compound; symmetry; case; theory; remark; result
bulk LaCl3; P63/m; etch reaction LaCl3(s) + 2 SMe2(g) → LaCl3(SMe2)2(g); r2SCAN+rVV10; -; overall reaction energy per atom removed 1.48 eV
gaseous MnCp(CO)2(NH3); -; name: amminedicarbonyl(cyclopentadienyl)manganese; PBE0-D3(BJ)//ωB97X-D3(BJ); not checked against measurements; "VIE 6.44 eV; negative-ion vertical detachment energy (ion made up of loosely held fragments) 1.84 eV"